crystal  symmetry  system  functional  result  measured
Pd3AuZn (001)  #15  9.0 Å slab  GGA-PBEsol  surface energy 1.40 J/m2  -
MgPb3S4  #12  neutral vacant lead site (Va(Pb)) (site 3 of 3), pure-element reservoirs, 48-atom supercell  GGA-PBEsol  formation energy 2.04 eV  -
MgCu2In  #194  -  r²SCAN  density of states within about 0.4 eV of the Fermi level 0.268 states/eV per atom  -
Sc4Te4Se  #12  iodine on the tellurium site (I(Te)) (5-fold site), substituted fraction x = 1/12  HSE  density of states within about 0.4 eV of the Fermi level 0.351 states/eV per atom  -
La2PdO2 (100)  #139  3.9 Å slab  HSE  electron affinity 2.05 eV  -
A15 Mo3Pt  -  zinc on the molybdenum site (Zn(Mo)), substituted fraction x = 1/24  rev-vdW-DF2  density of states within about 0.4 eV of the Fermi level 0.959 states/eV per atom  -
CaNiSi2  Cmcm  (001) surface, 7.8 Å film  r²SCAN  work function 4.08 eV  -
Cs2GeF6  #225  -  r²SCAN  lattice constant a 8.967 Å  a = 8.99 Å (K2PtCl6 type)
TaMoSi2C4  P3m1  -  rev-vdW-DF2  density of states within about 0.4 eV of the Fermi level 0.389 states/eV per atom  -
Mg5Pt2  #2  neutral vacant magnesium site (Va(Mg)) (next to 5 Mg and 3 Pt), 28-atom simulation cell  LAK  density of states within about 0.4 eV of the Fermi level 0.337 states/eV per atom  -
Nb4W3 (0001)  #166  6.5 Å slab  r2SCAN+SOC  work function 4.12 eV  -
Co3Pd  Pm-3m  (111) surface, 6.2 Å film  v2-sregTM  work function 5.04 eV  -
Hf6O  #12  phosphorus on the oxygen site (P(O)), substituted fraction x = 1/4  r2SCAN+rVV10  density of states within about 0.4 eV of the Fermi level 0.586 states/eV per atom  -
NiRh2Al3  #164  neutral vacant rhodium site (Va(Rh)), pure-element reservoirs, 36-atom supercell  GGA-PBEsol  formation energy 1.66 eV  -
Sc2TeS (11-20)  #194  3.8 Å slab  HISS  work function 3.69 eV  -
monoclinic Y2O3  -  arsenic on the oxygen site (As(O)) (site 5 of 5), substituted fraction x = 1/18  r2SCAN+D3(BJ)  net spin moment of the cell 1 μB; largest spin moment on one atom 0.435 μB  -